[HSE06 (relaxed in HSE06)] interstitial O2 in low-density a-InGaZnO4 (4.75 g/cm³) (remark: a learned potential made the glass; not checked against measurements, and a related check on crystals missed): standard deviation over sites beside voids of the transition level (-1/-2) = 0.21 eV
[HISS] interstitial molecular O2 in amorphous gallium zinc oxide (Ga:Zn = 1:2) (remark: a learned potential made the glass; not checked against measurements, and a related check on crystals missed): standard deviation over sites beside voids of the transition level (0/-2) = 0.13 eV, standard deviation over sites beside voids of the transition level (0/-1) = 0.23 eV, standard deviation over sites beside voids of the transition level (-1/-2) = 0.15 eV
[HISS] interstitial molecular O2 in amorphous indium gallium oxide (In:Ga = 3:1) (remark: a learned potential made the glass; not checked against measurements, and a related check on crystals missed): standard deviation over sites beside voids of the transition level (0/-2) = 0.26 eV, standard deviation over sites beside voids of the transition level (0/-1) = 0.53 eV, standard deviation over sites beside voids of the transition level (-1/-2) = 0.22 eV